formula  space group  theory  alloy formation enthalpy from the Pm$\bar{3}$m parent compounds LaAlO$_{3}$ and YAlO$_{3}$ [meV per atom]
LaYAl2O6  P4/mmm  r2SCAN+D3(BJ)-ATM  5.759